Q: What does r²SCAN give for Mn2Co2NiPtGa2 (space group P-4m2)?
A: The N(E_F) is 0.26 per eV per atom.

Q: What does r²SCAN give for SrRuZnP (space group P4/nmm, no. 129)?
A: The ε_1 at 633 nm is -2.9 and the ε_2 at 633 nm is 13.

Task: estimate the r²SCAN result for Ba5H(BO3)3 (space group C222_1, no. 20).
Answer: ΔE_f -2.8 eV per atom

Task: estimate the r²SCAN result for Pd2BiSb (space group P-6m2, no. 187).
Answer: volume 22 Å³ per atom